Cu1 Fe4 Ni1 Pd2 [P4/mmm, No. 123] by PBEsol+SOC => D(E) averaged from about 0.2 eV below to about 0.2 eV above EF 0.700 states/eV per atom, highest spin magnetic moment among all atomic sites 2.731 μB, largest single-atom μ_orb (magnitude) 0.063 μB
Sr3GeS [Pm-3m] by PBEsol+SOC => lowest zone-centre optic mode frequency (negative when imaginary) -46.66 1/cm
Co3 Ge2 Si1 [P-3m1, No. 164] by DFT (r2SCAN) => theoretical VBM–CBM gap 0.00 eV
Mo1 N5 Ti3 V1 [R3m, No. 160] by TM => D(E) averaged from about 0.2 eV below to about 0.2 eV above EF 0.503 states/eV per atom